| Formula | Space group | Functional | Result |
|---|---|---|---|
| Li2ZnSiO4 | I-4, #82 | HSE06 | calculated band gap 5.91 eV |
| CsZrCl3 | P-6m2, #187 | r²SCAN | formation energy from the elements -2.00 eV/atom |